Simulation summary

Bi2Mg2Y (space group #164) | r2SCAN+rVV10 | bare intraband plasma frequency ħω_p: 3.64 eV | lowest unscreened intraband plasma energy over electric-field directions: 0.94 eV | energy of the lowest-lying plasmon: 12.39 eV | solar absorptivity of the opaque material: 57 % | VLT (10 nm film): 34 % | spectral width of the hyperbolic regime: 0.56 eV
Hf2Ir5GaB2 (space group P4/mbm) | DFT-r2SCAN | bare intraband plasma frequency ħω_p: 4.46 eV | lowest unscreened intraband plasma energy over electric-field directions: 2.00 eV | energy of the lowest-lying plasmon: 22.14 eV | solar absorptivity of the opaque material: 47 % | VLT (10 nm film): 27 % | spectral width of the hyperbolic regime: 0.45 eV
Ga3AgPd4La2 (space group #115) | DFT-r2SCAN | bare intraband plasma frequency ħω_p: 4.52 eV | lowest unscreened intraband plasma energy over electric-field directions: 3.59 eV | energy of the lowest-lying plasmon: 10.76 eV | Q_LSP (−ε′/ε″) at 633 nm: 0.59 | solar absorptivity of the opaque material: 36 % | VLT (10 nm film): 37 %
In4PtPd15 (space group #123) | DFT-r2SCAN | bare intraband plasma frequency ħω_p: 3.79 eV | lowest unscreened intraband plasma energy over electric-field directions: 3.11 eV | Q_LSP (−ε′/ε″) at 633 nm: 0.27 | solar absorptivity of the opaque material: 33 % | VLT (10 nm film): 21 % | spectral width of the hyperbolic regime: 0.00 eV
ScY3P4 (space group #13) | DFT-r2SCAN | bare intraband plasma frequency ħω_p: 1.94 eV | energy of the lowest-lying plasmon: 16.61 eV | solar absorptivity of the opaque material: 62 % | VLT (10 nm film): 38 % | spectral width of the hyperbolic regime: 0.00 eV | interband ε_2 averaged over 800–2500 nm: 6.7
Ag6Y5La (space group #65) | DFT-r2SCAN | bare intraband plasma frequency ħω_p: 4.22 eV | lowest unscreened intraband plasma energy over electric-field directions: 4.16 eV | energy of the lowest-lying plasmon: 11.31 eV | Q_LSP (−ε′/ε″) at 633 nm: 0.55 | solar absorptivity of the opaque material: 39 % | VLT (10 nm film): 51 %
Ca3Au4Ga4 (space group Immm) | DFT-r2SCAN | bare intraband plasma frequency ħω_p: 5.11 eV | lowest unscreened intraband plasma energy over electric-field directions: 3.73 eV | energy of the lowest-lying plasmon: 11.56 eV | Q_LSP (−ε′/ε″) at 633 nm: 1.3 | solar absorptivity of the opaque material: 28 % | VLT (10 nm film): 43 %
InZn2Mg8 (space group #71) | DFT-r2SCAN | bare intraband plasma frequency ħω_p: 5.92 eV | lowest unscreened intraband plasma energy over electric-field directions: 5.74 eV | energy of the lowest-lying plasmon: 11.29 eV | Q_LSP (−ε′/ε″) at 633 nm: 1.2 | solar absorptivity of the opaque material: 21 % | VLT (10 nm film): 14 %
Ga8Pt2Rh (space group #12) | DFT-r2SCAN | bare intraband plasma frequency ħω_p: 4.65 eV | lowest unscreened intraband plasma energy over electric-field directions: 4.15 eV | energy of the lowest-lying plasmon: 15.01 eV | Q_LSP (−ε′/ε″) at 633 nm: 0.08 | solar absorptivity of the opaque material: 37 % | VLT (10 nm film): 21 %
ScNbRuRh (space group F-43m) | DFT-r2SCAN | bare intraband plasma frequency ħω_p: 4.05 eV | energy of the lowest-lying plasmon: 11.13 eV | solar absorptivity of the opaque material: 42 % | VLT (10 nm film): 23 % | interband ε_2 averaged over 800–2500 nm: 39
CaAl4 (space group I4/mmm) | DFT-r2SCAN | bare intraband plasma frequency ħω_p: 4.62 eV | lowest unscreened intraband plasma energy over electric-field directions: 2.94 eV | energy of the lowest-lying plasmon: 13.48 eV | solar absorptivity of the opaque material: 38 % | VLT (10 nm film): 12 % | spectral width of the hyperbolic regime: 0.16 eV
AgCu3 (space group #11) | DFT-r2SCAN | bare intraband plasma frequency ħω_p: 8.49 eV | lowest unscreened intraband plasma energy over electric-field directions: 8.42 eV | Q_LSP (−ε′/ε″) at 633 nm: 1.7 | solar absorptivity of the opaque material: 18 % | VLT (10 nm film): 44 % | spectral width of the hyperbolic regime: 0.00 eV